PFO(ads) → PF(ads) + O(ads) on the Rh(100) surface
functional: optB88-vdW//rev-vdW-DF2
remark: not checked against measurements
reaction energy with each species adsorbed separately: -0.28 eV

cubic Y2O3 (space group Ia-3), Hf on Y's site next to interstitial H, in its lowest form at each charge
functional: DD-r2SCAN
remark: not checked against measurements
Ω$_{rel}$ at q = 0: -5.0 Å³
(dE_f/dε_∥)_min over orientations, (001) biaxial strain, tension positive, q = 0: 40 meV/%
maximum dE_f/dε over defect orientations for biaxial tensile strain in the (001) plane, charge state 0: 56 meV/%
minimum ∂E$_{form}$/∂ε over orientations, uniaxial tension along [110] with lateral relaxation, charge state 0: -1 meV/%
strain sensitivity of the defect formation energy under [110] uniaxial tensile stress, signed maximum over orientations (q = 0): 42 meV/%

alpha-quartz SiO$_2$, C$_\text{Si}$–Va$_\text{O}$ complex, overall spin moment 0 μB when the defect charge is -2, 1 μB when it is -3, metastable arrangement when it is -2
functional: HISS
remark: it has rearranged away from the named sites; an unsure charge correction; one vibration describes it poorly; such values missed their lab check
Huang–Rhys factor in charge state -2, starting from the geometry of charge state -3: 62
effective vibrational quantum ħΩ at charge -2 along the generalized coordinate Q between charge states -2 and -3: 41 meV
effective vibrational quantum ħΩ at charge -3 along the generalized coordinate Q between charge states -2 and -3: 20 meV

4H-SiC (space group P63mc), S on Si's site, 4H polytype, charge -1, spin 1/2, on the quasi-cubic site of Si, about Cs symmetry, nucleus: C with 3 Si at 1.86 to 1.88 Å and 1 S at 1.92 Å, with the most spin, mean of 2 alike
functional: DFT-HSE06
carbon-13 contact hyperfine coupling: 119 MHz
dipolar part of the ¹³C hyperfine interaction, (A∥ − A$_{iso}$)/2: 17.3 MHz
atomic spin population (Voronoi partitioning): 0.202 electrons
s-orbital spin population in the atom's PAW sphere: 0.019 electrons
PAW-sphere p spin population of the atom: 0.099 electrons

OH-terminated m-HfO$_2$($\bar{1}$11) (terminal OH: 2.3 nm⁻², bridging OH: 2.3 nm⁻²), surface Hf atom (bonded to 6 O, and to N of the adsorbate; 1.5 Å below the adsorbate-free surface's top heavy atom; one of 2 alike) beside intact adsorbed W(NtBu)2(NMe2)2, at a coverage of 0.57/nm²
functional: HSE06 ΔSCF on r2SCAN+rVV10 geometries
remark: its lab check passed, but had no case like this; its calibration, in a metal, may not carry over; at best metastable, as a reacted form is lower; less sure for a transition metal in a compound
Hf 4f7/2 binding energy (referenced to the vacuum level of the adsorbate-free surface, calibrated to one measured line): 21.25 eV

MgZnO2 (space group Pmc21), Au on Zn's site, an ordered alloy
functional: DFT-r2SCAN
remark: the spin is unsure
unpaired-electron count n$_{unp}$ at a net charge of +2: 1
unpaired-electron count n$_{unp}$ at a net charge of 0: 1
unpaired-electron count n$_{unp}$ at a net charge of -1: 0.0
local magnetic moment on the Au atom in charge state +2, within its PAW sphere: 0.19 μ_B
local magnetic moment on the Au atom in charge state 0, within its PAW sphere: 0.40 μ_B

rutile (TiO$_2$), Ir$_\text{Ti}$, charge +3, spin 1, about D2h symmetry, nucleus: O with 3 Ti at 1.94 to 1.98 Å, 3.54 Å from the atom with the most spin, mean of 4 alike
functional: DFT-HSE06
remark: the ground state is unsure
smallest-magnitude principal value of the ¹⁷O hyperfine tensor: -0.26 MHz
¹⁷O HFC principal value A$_{ii}$ (second largest in magnitude): -1.42 MHz
largest-magnitude principal value of the ¹⁷O hyperfine tensor: -2.69 MHz
core-polarization contribution to the ¹⁷O isotropic hyperfine coupling constant: 0.86 MHz

amorphous In-Ga oxide (In:Ga = 2:1), O atom (bonded to 3 In and 1 Ga; 2.67 Å from the defect) at interstitial H (charge -1; as H on metal; nearest metals In at 2.0 Å, In at 2.0 Å, Ga at 3.0 Å, Ga at 3.2 Å and In at 3.5 Å)
functional: HSE06 on r2SCAN geometries
remark: such values missed their lab check; a learned potential made the glass; usually not the lowest form at this charge; includes a lasting rearrangement of the glass
¹⁷O quadrupole coupling C_Q (eQV_zz/h): 4.42 MHz

wurtzite ZnO:Zr with 4.17% cation-site substitution and 4.17% of cation sites vacant for charge compensation, zero pressure, single Zn$_{44}$Zr$_2$O$_{48}$ SQS realization, uniform (no nucleation or domain walls) switching through the layered hexagonal structure
functional: DFT-r2SCAN
remark: not checked against measurements
ferroelectric switching energy barrier: 83.6 meV per formula unit
ΔE between final and initial polarization states, E$_{final}$ − E$_{initial}$, with dopants kept on their original sites: 14.3 meV per formula unit
P$_s$ along c (ΔP/2): 76.7 μC/cm²

amorphous ZnSnO3, reaction Sn-O + H2 → Sn-H + H-O of one molecule with one Sn-O bond, at one 2.18 Å bond picked as typical, with the attacked Sn bonded to 6 O, and the leaving O to 1 Zn and 2 Sn at angles of 96° and 118° to the bond
functional: r2SCAN+rVV10
remark: this method missed its lab check on reaction energies; a learned potential made the glass; the search is unsure in glasses with a metal; reducing the cations instead may be far more favourable; the molecule falls apart with no barrier
ΔE$_r$ with respect to the isolated gas molecule and the empty glass host (exothermic if < 0): 1.22 eV

Si(100)-(2×1), with one H on each dimer atom, band of the bend of CH bonded to two C and Hf (mixed with the C-C stretch of CH bonded to two C and Hf; the 2nd highest in wavenumber of 6 such; 3 modes per cell) at the reacting site after the step Si-H* + Hf(MeCp)2Me(OMe) → Si-Hf(MeCp)2(OMe)* + CH4, 1.2 nm² cell
functional: r2SCAN+rVV10
remark: the product may have lower forms
mean harmonic wavenumber weighted by IR intensity: 1249 1/cm
harmonic frequency of the deuterated isotopologue (D replacing H): 1047 1/cm

wurtzite AlN (space group P6$_3$mc), Li$_\text{Al}$–Mg$_\text{Al}$ complex, charge 0, spin 3/2, about Cs symmetry, nucleus: N with 3 Al at 1.89 to 1.92 Å and 1 Li at 2.12 Å, 3.46 Å from the atom with the most spin, mean of 2 alike
functional: DFT-HSE06
¹⁴N HFC principal value A$_{ii}$ (lowest in magnitude): -5.20 MHz
principal component of A(¹⁴N) with the second-largest magnitude: -5.30 MHz
¹⁴N HFC tensor principal value of greatest magnitude: 29.4 MHz
core-polarization contribution to the ¹⁴N isotropic hyperfine coupling constant: -11.4 MHz

α-Ga$_2$O$_3$ (R-3c) with In/(In+Ga) = 6.25% (2.6×10²¹ cm⁻³), neutral dopants in a periodic supercell, undoped r2SCAN lattice parameters, without SOC
functional: LAK on r2SCAN geometries
remark: not checked against measurements
change in VBM energy due to doping, with the host atom cores as reference: -0.011 eV
valence-band-edge spectral weight after doping: 97 %
indium character of the valence band edge: 2.2 %
shift of the conduction band minimum on doping, referenced to the host atomic cores: 0.017 eV
spectral weight P$_{Km}$(k) of the conduction band edge state: 99 %
fraction of the conduction band edge state on indium: 5.6 %

wurtzite GaN (space group P63mc), Re on Ga's site, charge +2, spin 1, about C3v symmetry, nucleus: Ga with 4 N at 1.92 to 2.04 Å, 3.21 Å from the atom with the most spin, mean of 3 alike
functional: DD-PBE0 on HSE06 geometries
remark: the isotropic part lacks core polarization
⁶⁹Ga isotropic hyperfine coupling: 46.0 MHz
⁶⁹Ga anisotropic hyperfine parameter b (A∥ = a + 2b): 3.69 MHz

the reaction (CH3)2NNH2* → N(CH3)2* + NH2* on Ru(0001) precovered with 1.3 hfac per nm², 1.59 nm² cell, hfac: hexafluoroacetylacetonate
functional: RPBE//rev-vdW-DF2
remark: the clean surface's cell may differ in width
transition-state energy relative to that on the clean surface, both referenced to the gas phase: -0.26 eV

organosilicate glass (SiCOH) with CH3/Si = 1 (Si$_{22}$C$_{22}$O$_{33}$H$_{66}$ model), reaction Si-O + H2S → Si-SH + H-O of one molecule with one Si-O bond, site selected as typical, Si–O distance 1.63 Å, first shell of 3 O and 1 C for the attacked Si and 2 Si for the leaving O, Si–O–Si = 133°
functional: r2SCAN on r2SCAN+rVV10 geometries
remark: not checked against measurements; the glass is a bond-switching model
reactant complex energy with respect to the isolated molecule and the empty glass: 0.28 eV

antipolar orthorhombic (Pbca) HfO2 with Sc on 6.25% of the cation sites and compensating vacancies on 1.56% of the O sites, clamped to the polar phase's (111) plane at 0% biaxial strain, in its own lowest orientation, one quasi-random Hf30Sc2O63 cell
functional: HSE06 on r2SCAN+rVV10 geometries
remark: not checked against measurements
theoretical E$_g$ (counting any defect levels): 5.12 eV

beta-Ga$_2$O$_3$, In$_\text{Ga}$–O$_\text{i}$ complex, minimum-energy configuration at every charge state
functional: DFT-HSE06
remark: not checked against measurements
E$_f$(strained) − E$_f$(unstrained) for q = -2 at E$_F$ = E$_{VBM}$, hydrostatic ΔV/V$_0$ = -1.5%: 254 meV
E$_f$(strained) − E$_f$(unstrained) for q = -2 at E$_F$ = E$_{VBM}$, hydrostatic ΔV/V$_0$ = +1.5%: -250 meV
formation energy at +2% (001) biaxial strain relative to the unstrained crystal, charge state -2, Fermi level at the valence band maximum: -593 meV
change in defect formation energy at -1% strain under uniaxial stress along [100], charge state -2, Fermi level at the VBM: -62 meV
change in defect formation energy at +1% strain under uniaxial stress along [100], charge state -2, Fermi level at the VBM: 58 meV

a-In-Ga-O (cation ratio In:Ga = 1:2), In atom (bonded to 5 O; 2.54 Å from the defect) at an O vacancy holding two H (charge +2; as one H on metal and a hydroxyl; the missing O was bonded to 2 Ga; nearest metals Ga at 1.8 Å, Ga at 2.0 Å, Ga at 2.7 Å, In at 3.3 Å and In at 3.5 Å)
functional: HSE06 on r2SCAN geometries
remark: such values missed their lab check, which had only other elements; a learned potential made the glass
indium-115 quadrupolar coupling C_Q: 317 MHz

am-In$_2$O$_3$, O atom (bonded to 4 In; 3.40 Å from the defect) at an O vacancy (charge +2; the missing O was bonded to 4 In; nearest metals In at 2.4 Å, In at 2.4 Å, In at 2.4 Å, In at 2.5 Å and In at 3.1 Å)
functional: LAK on r2SCAN geometries
remark: such values missed their lab check; a learned potential made the glass
¹⁷O quadrupole coupling C_Q (eQV_zz/h): -1.32 MHz

bilayer of a-HfO$_2$ on top of a-InGaZnO$_4$, O atom (bonded to 1 H at 0.97 Å, 1 Zn at 2.01 Å and 1 In at 2.10 Å; bonded to the added H; 6.7 Å into the amorphous InGaZnO4 from the interface) at interstitial H (charge +1; 6.8 Å into the amorphous InGaZnO4 from the interface) in a stack
functional: HSE06 ΔSCF
remark: atoms' shifts narrowly missed their lab check; one small model of the interface
O 1s binding energy shift relative to the average inside the defect-free amorphous InGaZnO$_4$: 1.41 eV

the transition state of the gas-phase oxidative addition Ni(CO)3 + PH3 → NiH(PH2)(CO)3, singlet path, step 2 of 2
functional: ωB97X-D3(BJ)
r(P–H) of the scissile bond: 3.02 Å
bond order (Mayer) of the P–H bond broken on going from reactants to products: 0.00
d(Ni–P) for the bond formed by the reaction: 2.37 Å
Ni-P Mayer bond order (bond formed by the reaction): 0.69
d(Ni–H) for the bond formed by the reaction: 1.45 Å
Ni-H Mayer bond order (bond formed by the reaction): 0.73

non-polar orthorhombic Hf$_{0.5}$Zr$_{0.5}$O$_2$ (space group Pbcn) co-doped with 3.12 cat.% Si and 3.12 cat.% Ce, 0 GPa, Hf$_{15}$Zr$_{15}$SiCeO$_{64}$ quasirandom supercell, single configuration
functional: HSE06 on r2SCAN+rVV10 geometries
remark: not checked against measurements
highest occupied level relative to that of the polar Pca2_1 phase, aligned at the anions: -0.27 eV
conduction band minimum relative to that of the polar Pca21 phase (aligned at the anions): 0.03 eV

Sn atom dissolved interstitially in amorphous HfO$_2$, +3 charge state, Fermi level at the middle of the gap, averaged over supercells using the most stable site in each
functional: DFT-r2SCAN
remark: not checked against measurements; a learned potential made the glass; the glass settled further in some cells
heat of solution relative to bulk Sn: 2.10 eV
solution energy relative to a free Sn atom: -1.03 eV

MFM capacitor at 0 V (ferroelectric: Pca21 Hf$_{0.5}$Zr$_{0.5}$O$_2$ (111), both electrodes: Pt (111)), 6 cation planes thick, ordered alloy, fcc Pt strained to fit the film, abrupt single-domain model, polarization counted from cubic fluorite, with Ta in place of all the outermost cations and 1/2 O added for each outermost cation at its top interface, polarized away from the top interface, planes counted from the interface that the polarization points away from
functional: r2SCAN+rVV10
remark: not checked against measurements; an electrode reconstructed
local cation–anion polar displacement normal to the interface at cation plane 1: -0.04 Å
local cation–anion polar displacement normal to the interface at cation plane 2: 0.19 Å
local cation–anion polar displacement normal to the interface at cation plane 3: 0.18 Å
local cation–anion polar displacement normal to the interface at cation plane 4: 0.18 Å
local cation–anion polar displacement normal to the interface at cation plane 5: 0.18 Å
local cation–anion polar displacement normal to the interface at cation plane 6: 0.25 Å

Al on Ga's site with added H near the interface of amorphous SiO2 on β-Ga2O3(-201), 2.5 Å into the β-Ga2O3 from interface 1
functional: HISS
remark: one site in one model; a metastable level in HSE06; involves a charge at which the stack's own anions bond to each other; its depth differs with its charge; the same calculation in HSE06 missed its lab check
thermodynamic transition level ε(+3/+2) relative to the β-Ga$_2$O$_3$ VBM: 2.07 eV

theta-Al$_2$O$_3$ (space group C2/m), Si$_\text{Al}$–Si$_\text{Al}$ complex, charge +1, spin 1/2, on the Al site with 4 O at a mean 1.77 Å and the Al site with 4 O at a mean 1.77 Å, about Cs symmetry, nucleus: Al with 6 O at 1.85 to 1.99 Å, 3.28 Å from the atom with the most spin, mean of 2 alike
functional: DD-PBE0 on HSE06 geometries
remark: this charge is never the stable one
aluminum-27 nuclear quadrupole coupling eQV_zz/h: 4.24 MHz
atomic spin population (Voronoi partitioning): 0.007 electrons

a-In-Zn-O (cation ratio In:Zn = 2:1), O atom (bonded to 4 In; 3.21 Å from the defect) at an O vacancy with one H 3.8 Å away (charge -1; as H on metal; the missing O was bonded to 3 In and 1 Zn; the metals nearest to the vacant site are Zn at 1.8 Å, In at 1.8 Å, In at 2.2 Å, Zn at 2.9 Å and In at 3.2 Å)
functional: DFT-r2SCAN
remark: not checked against measurements; a learned potential made the glass; it may ionize in a larger cell; metals trap two of the electrons, and in HSE06 such forms are almost never as stable as charge +1; without the cell's charged background, about 0.2 eV higher per unit of positive charge; with the core hole its sign may differ
ΔE$_B$(O 1s, initial state) with respect to the pristine-film O average: -0.07 eV
initial-state O 1s core-level binding energy shift relative to the same atom in the defect-free structure: 0.12 eV

MgZn$_3$Se$_4$ (space group P$\bar{4}$3m), C$_\text{Zn}$, ordered alloy
functional: DD-RSH-CAM
ZPL energy for electron capture by the +2 charge state: 2.05 eV
relaxation energy for electron capture in charge state +2: 0.83 eV
average phonon energy for electron capture in charge state +2: 21 meV
lower-bound estimate of the Huang–Rhys parameter S for electron trapping in charge state +2: 39.1
classical barrier for electron capture by multiphonon emission at a center of charge +2: 0.44 eV
PL band maximum ħω_max for radiative capture of a CBM electron in charge state +2: 1.22 eV

formation of RhH(NH$_2$)$_2$(PF$_3$)$_3$ from RhH(PF$_3$)$_3$ and N$_2$H$_4$ by gas-phase oxidative addition
functional: r2SCAN-D4//ωB97X-D3(BJ)
remark: the same calculation in ωB97M-V missed its lab check on transition metals' reaction enthalpies; a species has a lower, rearranged form; a species is a high-lying quintet, not what would really form
heat of reaction ΔH at 298 K: 327.7 kJ/mol

RuSi (space group Pm$\bar{3}$m), (110) biaxial tension, equal in-plane strains, zero out-of-plane normal stress
functional: DFT-r2SCAN
remark: run without spin, though a magnetic state lies lower at the highest stress; past the first instability in r2SCAN
stiffness of the softest long-wavelength acoustic mode at 6% biaxial strain: 44.2 GPa
stiffness of the softest long-wavelength acoustic mode at 10% biaxial strain: 16.4 GPa

the reaction SiH4* → SiH3* + H* on Mo(321) precovered with 7.2 Cl per nm², 1.11 nm² cell
functional: r2SCAN+rVV10//rev-vdW-DF2
remark: the same calculation in rev-vdW-DF2 missed its lab check on clean surfaces' barriers; an adsorbed state may be short-lived; it may split as it lands
activation energy from the adsorbed reactant: 0.01 eV